DFT results

* Ta2Nb4Au3C3 (C2/c): r2SCAN plasma frequency 4.97 eV, square root of the mean-square Fermi velocity 5.37 ×10⁵ m/s, ρλ 11.2 ×10⁻¹⁶ Ω m², minimum unscreened plasma frequency 4.43 eV, maximum plasma energy ħω_p 5.22 eV, resistivity–mean free path product along the best axis 10.0 ×10⁻¹⁶ Ω m²